Computed values

When a Ga atom (neighbours O at 1.79, 1.83, 1.85 and 1.89 Å; nearest metal In at 2.87 Å) in amorphous In-Ga mixed oxide with a molar In-to-Ga ratio of 1:1 (quenched sample no. 5, free of defects) is calculated with r2SCAN (remark: not checked against measurements; a learned potential made the glass), the initial-state Ga 1s core-level binding energy shift relative to the Ga average in the defect-free film is -0.31 eV.
When an O atom (neighbours Ga at 1.89 Å (which has 4 O), In at 2.16 Å (4 O), In at 2.30 Å (5 O), In at 2.39 Å (5 O); 2.77 Å from the defect) at interstitial H (charge -1; as H on metal; nearest metals Zn at 1.6 Å, In at 2.0 Å, In at 3.3 Å, In at 3.3 Å and Zn at 3.4 Å) in In-Ga-Zn oxide (amorphous, 5:1:6 metal atomic ratio) is calculated with HSE06 ΔSCF on r²SCAN geometries (remark: not checked against measurements; a learned potential made the glass; usually not the lowest form at this charge; without the cell's charged background, about 0.2 eV higher per unit of positive charge), the O 1s binding energy relative to the average for oxygen in the defect-free film is 0.19 eV.
We ran RPBE on gallium monophosphide (GaP) (F-43m) (shear plane (111), shear direction [11-2], remaining stresses zero) and found that its true shear stress at a shear strain of 21% is 6.04 GPa, its true shear stress at a shear strain of 24.5% is 6.54 GPa, its true shear stress at a shear strain of 28% is 6.87 GPa, its true shear stress at a shear strain of 31.5% is 7.03 GPa, its true shear stress at a shear strain of 35% is 7.10 GPa and its true shear stress at a shear strain of 38.5% is 7.06 GPa.
When the reaction SiH4* + Cl* → SiH3* + HCl* on Si-terminated CoSi2(111) precovered with 9.9 Cl per nm² (cell cross-section 1.12 nm^2) is calculated with r²SCAN+rVV10//rev-vdW-DF2 (remark: not checked against measurements; the surface itself rearranges; the layer rearranges into a lower form than its reference; an adsorbed state may be short-lived; the layer has a lower arrangement that the search missed; may include a further rebuilding of the surface), the surface reaction energy ΔE, each adsorbate in its own cell is 0.97 eV.
When the band of the antisymmetric Ge-H stretch of GeH3 bonded to Ge (2 modes per cell) at the reacting site after the step GeH4(g) → GeH3* + H* (at the two atoms of one dimer (bare Ge and bare Ge)) on bare germanium (001) surface with a 2×1 reconstruction (supercell cross-section 2.6 nm²) is calculated with rev-vdW-DF2 (remark: the product may have lower forms), the intensity-weighted harmonic frequency ΣI_iω_i/ΣI_i is 2053 1/cm.
We ran r2SCAN on the recoil ejection of H from the surface of H-terminated Si0.5Ge0.5(100)-(2×1) (one H per dimer atom) after addition of 3.3 HF per nm² (H recoil perpendicular to and away from the surface, site 1.79 Å below the outermost atom, 1 H–Ge surface bond, cell area 1.22 nm², 0 K) (remark: not checked against measurements) and found that its energy required to fully detach neutral H without re-optimisation of any atomic positions is 3.19 eV.
When an O atom (bonded to 2 In and 2 Zn; 3.45 Å from the defect) at interstitial H (charge -1; as a hydroxyl; nearest metals Zn at 2.3 Å, In at 2.6 Å, Ga at 2.8 Å, In at 2.9 Å and Zn at 3.0 Å) in In-Ga-Zn oxide (amorphous, 5:1:3 metal atomic ratio) is calculated with LAK on r²SCAN geometries (remark: such values missed their lab check; a learned potential made the glass; it may ionize in a larger cell; metals trap two of the electrons, and in HSE06 such forms are almost never as stable as charge +1; the sign means little, as η is near 1), the ¹⁷O QCC (C_Q) is 0.64 MHz.
We ran r²SCAN+rVV10 on a shorted capacitor of wurtzite AlN (0001) between V(111) electrodes (8 cation planes thick, bcc V strained to fit the film, abrupt single-domain model, at the interface that the polarization points away from) (remark: not checked against measurements; an electrode reconstructed) and found that its areal density of N(film)–V(electrode) contacts is 12.0 per nm², its shortest N(film)–V(electrode) distance is 1.84 angstrom, its average N(film)–V(electrode) contact distance is 1.99 angstrom, its areal density of Al(film)–V(electrode) contacts is 20.6 per nm², its shortest Al(film)–V(electrode) distance is 2.83 angstrom and its average Al(film)–V(electrode) contact distance is 2.91 angstrom.
We ran rev-vdW-DF2 on SiH3SiH2 on Ir(111) with 7.8 preadsorbed Cl atoms per nm² (cell cross-section 1.03 nm^2) (remark: a bond is so stretched that an adsorbate may be little more than its pieces; the search may have missed a lower arrangement of the layer) and found that its shortest Si–Ir bond length between adsorbate and surface is 2.33 angstrom, its shortest H–Ir bond length between adsorbate and surface is 1.63 angstrom, its longest intra-adsorbate Si-H bond length is 1.50 angstrom and its Si–Si bond distance in the adsorbate is 2.89 angstrom.
We ran optB88-vdW//rev-vdW-DF2 on the reaction HfCpCl3* + SiH3* → HfCpCl2* + SiH3Cl* on Si-terminated HfSi(210) (axes b < c < a) (remark: the same calculation in rev-vdW-DF2 missed its lab check) and found that its reaction barrier referenced to the separately adsorbed reactants is 0.84 eV.
We ran r²SCAN+rVV10 on rescaled rev-vdW-DF2 geometries on subsurface interstitial N under the Ru(10-11) surface (1.5 N atoms/nm², most stable site up to 2.15 Å deep) (remark: the same calculation in rev-vdW-DF2 missed its lab check on pure metals) and found that its N absorption energy E_abs referenced to gas-phase NH3 − 3/2 H2 (negative values are exothermic) is 1.89 eV and its relative energy (on-surface nitrogen taken as zero) is 2.19 eV.
We ran RPBE//rev-vdW-DF2 on SiHCl3(ads) → SiCl3(ads) + H(ads) on Mo3Si(110) (Si termination, C precoverage 8.9 nm⁻²) (cell cross-section 1.35 nm^2) (remark: the surface itself rearranges; an adsorbed state may be short-lived; may include a further rebuilding of the surface) and found that its Ea of the reverse step, with the products adsorbed apart as the reference is 1.71 eV.
We ran rev-vdW-DF2 on the band of the Si-H stretch of SiH bonded to three Si (mixed with the As-H stretch of AsH2 bonded to Ge; 2 modes per cell) at the reacting site after the step AsH3(g) → AsH2* + H* (at two bonded surface atoms (bare Ge and bare Ge)) on Si(110) surface with all other sites capped by H (supercell cross-section 1.3 nm²) (remark: the product may have lower forms) and found that its intensity-weighted harmonic frequency ΣI_iω_i/ΣI_i is 2093 1/cm.
We ran r²SCAN+rVV10 on the reaction Si-O + CH3OH → Si-OCH3 + H-O of one molecule with one Si-O bond in Si32P4O74 supercell representing PSG with Si/P = 8 (prior to gas exposure, at one typical 1.61 Å bond between the Si to be attacked (bound to 4 O) and the leaving O (bound to 2 Si, bond angle 162°)) (remark: the glass is a bond-switching model) and found that its Bader charge on Si at the site of attack is 3.28 e and its net Bader charge on the departing O is -1.64 e.
We ran r²SCAN+rVV10 on a vertical stack of monolayer SnS2 (top) and polar monolayer CuGaP2Se6 (bottom) (commensurate √3×√3/1×1 stack, 30° relative rotation, matching strain applied to the polar layer, its dipole moment directed away from SnS2, which faces its copper-free side) (remark: not checked against measurements) and found that its conduction-band offset (CBO) of SnS2 with respect to the polar layer is -0.265 eV and its EC of SnS2 relative to E_vac on the polar-layer side of the stack is -4.693 eV.
When an O monomer on Cu(110) is calculated with transition-state theory on r²SCAN+rVV10 (remark: this method missed its lab check on barriers), the single-path hopping rate in the most favourable direction at 25 °C is 8.3e+09 s⁻¹, the single-path hopping rate in the most favourable direction at 100 °C is 2.6e+10 s⁻¹ and the single-path hopping rate in the most favourable direction at 250 °C is 9.3e+10 s⁻¹.
When an O vacancy in the near-interface region of amorphous Al2O3 on (001)-oriented bixbyite In2O3 (z = 0.0 Å into a-Al2O3 (z = 0 at interface 2), bonding neighbors: 2 Al, 2 In) is calculated with HSE06 (remark: one site in one model; one charge is only metastable; the defect moves or rebonds away from this site; includes a wider rearrangement of the stack; not converged with the cell's size; a lower structure may be missing; this method missed its lab check), the +2/0 ionization level above the VBM of bixbyite In2O3 is 2.69 eV, the transition level below conduction band of bixbyite In2O3 (+2/0) is -0.09 eV, the +2/0 trap level above the valence band edge of amorphous Al2O3 is 2.22 eV and the depth of the (+2/0) defect level below the conduction band edge of amorphous Al2O3 is 3.21 eV.
We ran TASK on interstitial H near the interface of amorphous HfO2 on monolayer WS2 (6.0 Å into the amorphous HfO2 from interface 1, bonded to 1 O at charge +1, bonded to 2 Hf at charge -1) (remark: one site in one model; a metastable level in HSE06; the same calculation in HSE06 missed its lab check) and found that its defect level (0/-1) above the valence band edge of monolayer WS2 is 0.71 eV.
When a free-standing fluorite (Fm-3m) CeO2(111) slab with 6 cation layers (1×2 cell, bare, 1 Zr_Ce per 102 Å² cell, dopants in the outermost cation layer) is calculated with r²SCAN+rVV10 (remark: not checked against measurements), the mean effective co-ordination number of zirconium is 6.1, the ⟨d_bond⟩ of Zr is 2.180 angstrom, the avg. Zr partial charge (Bader) is 2.64 e and the mean bond-vector change far from the dopant atoms is 0.00 angstrom.
When the band of the N-H stretch of hydrogen-bonded NH2 bonded to Hf and Si (one mode per cell) at the reacting site before the step N-HfCl3* + NH3 → N-HfCl2(NH2)* + HCl (earlier: HfCl4 binds at N-H and loses Cl as HCl) on β-Si3N4(0001) surface terminated with 6.0 NH2 and 6.0 NH per nm² (supercell cross-section 1.5 nm²) is calculated with r²SCAN+rVV10, the mean length of the bonds involved in the stretch is 1.026 angstrom, the Cartesian interatomic force constant along the bond is 36.2 eV/Å² and the H···Cl hydrogen bond distance is 2.21 angstrom.
We ran PBEsol on r²SCAN geometries on amorphous Pd80Si20 with one added Ta atom (relaxation started from the biggest holes in the network, averaged over sites) (remark: not checked against measurements; a learned potential made the glass) and found that its solution energy referenced to bulk Ta is -0.48 eV.
When the v_Ga–Ca_Ga pair in beta-gallium sesquioxide (ground-state configuration in each charge state) is calculated with DD-r²SCAN (remark: the supercell may bias an open shell's anisotropy; not checked against measurements), the sensitivity of the defect formation energy to biaxial tensile strain in the (001) plane, charge state -1, electron chemical potential at the VBM is -319 meV/% and the linear coefficient of E_f(ε) for uniaxial stress in the [100] direction, ε > 0 in tension, charge state -1, εF at the VBM is -100 meV/%.
We ran r²SCAN+rVV10 on perovskite SrZrO3 with 2 K on the Sr site and 1 O vacancy in 8 formula units (most stable configuration found, stress-free, Pm symmetry) (remark: not checked against measurements) and found that its effective coordination number of K is 10.6, its maximum displacement of potassium atoms from their ideal sites is 0.11 angstrom, its avg. bond distance for Zr is 2.080 angstrom, its shortest nearest-neighbour bond length at Zr sites is 1.975 angstrom, its effective coordination number of Zr is 5.7 and its maximum displacement of zirconium atoms from their ideal sites is 0.12 angstrom.
When an O atom (bonded to 4 In; 3.23 Å from the defect) at an O vacancy holding one H (charge -1; as H on metal; the missing O was bonded to 3 In; nearest metals In at 1.9 Å, In at 2.0 Å, In at 3.4 Å, In at 3.5 Å and Zn at 3.5 Å) in amorphous In-Zn mixed oxide with a molar In-to-Zn ratio of 5:1 is calculated with r2SCAN (remark: such values missed their lab check; a learned potential made the glass; it may ionize in a larger cell; metals trap two of the electrons, and in HSE06 such forms are almost never as stable as charge +1), the ¹⁷O QCC (C_Q) is 2.78 MHz and the η (EFG) is 0.53.
When gaseous FeH2(CO)2 (name: dicarbonyldihydridoiron) is calculated with G0W0@ωB97X-D3(BJ)//ωB97X-D3(BJ) (remark: not checked against measurements), the vertical ionization energy from occupied level 7 (counted from the HOMO, degenerate levels as one) is 11.5 eV, the vertical ionization energy from occupied level 8 (counted from the HOMO, degenerate levels as one) is 12.4 eV, the vertical ionization energy from occupied level 9 (counted from the HOMO, degenerate levels as one) is 15.1 eV, the vertical ionization energy from occupied level 10 (counted from the HOMO, degenerate levels as one) is 16.6 eV, the vertical ionization energy from occupied level 11 (counted from the HOMO, degenerate levels as one) is 17.0 eV and the vertical ionization energy from occupied level 12 (counted from the HOMO, degenerate levels as one) is 19.6 eV.
When the gas-phase conversion of In(CH3)I2 to InI3 via protonolysis by HI with release of CH4 is calculated with r²SCAN-D4//ωB97X-D3(BJ) (remark: the same calculation in ωB97M-V missed its lab check on activation energies), the Δ‡H at 298 K (singlet PES, referenced to separated reactants) is 31.8 kJ/mol.
We ran HSE06 on r²SCAN+rVV10 geometries on monoclinic (P21/c) ZrO2 with uncompensated vacancies on 1.56% of the O sites (clamped to the polar phase's (001) plane at +2% biaxial strain, in its own lowest orientation, Zr32O63 cell) (remark: not checked against measurements) and found that its energy relative to the polar orthorhombic Pca2_1 film is -94.8 meV per formula unit.
We ran r²SCAN-D4/SMD//B3LYP-D4 on the aqueous cleavage of the Si-Si bond of Si(SiH3)3-SiH3 (a cluster model of silicon) by acid hydrolysis with H3O⁺ (3 further explicit waters, etchant at 1 mol/L, an alternative to the lowest path found, direct path with no adduct) (remark: this method missed its lab check; probably too high, as the hydronium must stay beside the bond) and found that its Gibbs free energy barrier at 25 °C (largest rise from the reactants or any preceding minimum) is 215.6 kJ/mol.
We ran PBEsol on a single Zr atom adsorbed on monolayer WS2 (remark: the same calculation in r2SCAN+rVV10 missed its lab check on barriers; a closer site of lower spin may have been missed; the adatom is metastable, as it's lower once it enters or rearranges the surface) and found that its ΔE_hop, easy direction is 0.698 eV.
When the InCl2(H2O)-NH2 + Br2 reaction in water (In–N bond oxidation, cluster model of InN) (microsolvated by 3 additional H2O, c(etchant) = 1 mol/L, oxidation in multiple steps) is calculated with r²SCAN-D4/SMD//B3LYP-D4 (remark: this method missed its lab check; includes the metal's uptake of water; the metal may hold too few waters), the Gibbs free energy of the product complex relative to the separated reactants at 25 °C is -17.3 kJ/mol.
When an O atom (bonded to 1 In and 2 Ga; 2.22 Å from the defect) at an O vacancy holding one H (charge -1; as H on metal; the missing O was bonded to 1 In and 2 Ga; nearest metals Ga at 1.3 Å, Ga at 1.8 Å, In at 2.4 Å, Ga at 3.1 Å and Ga at 3.6 Å) in amorphous In-Ga oxide (In:Ga = 1:5) is calculated with HSE06 on r²SCAN geometries (remark: such values missed their lab check; a learned potential made the glass; the structure isn't a minimum in HSE06; it may ionize in a larger cell; metals trap two of the electrons, and in HSE06 such forms are almost never as stable as charge +1), the ¹⁷O QCC (C_Q) is 5.03 MHz.
We ran PBEsol on rescaled r²SCAN geometries on a single H atom inserted into amorphous Ta75Si25 (single cell, highest saddle point on the lowest-barrier percolation path, Ta neighbors at 1.84, 1.87 and 1.87 Å, no ZPE correction) (remark: the same calculation in r2SCAN missed its lab check on diffusion barriers; for H in metallic glasses such barriers are mostly above the measured ones; a learned potential made the glass) and found that its per-atom permeation barrier relative to gaseous H2 is -0.02 eV and its diffusion energy barrier is 0.61 eV.